First-principles data

[SOGGA] stannite-type CdCu2GeTe4, Zn-for-Cu substitution (ZnCu), 1 out of 8: ΔE_sub = -0.10 eV
[DFT-r2SCAN] hexagonal perovskite Nb4Ba5O15, Zr-for-Nb substitution (ZrNb) (3-fold site), 1 out of 4: ΔE_sub = 1.47 eV